Calculated properties

| Compound | Symmetry | Case | Functional | Remark | Highest-frequency Γ mode without LO–TO splitting [cm-1] |
|---|---|---|---|---|---|
| cubic WPt3 | Pm-3m | cell parameters taken from WNi3 | HSE06 hybrid DFT | without LO-TO splitting | 297 |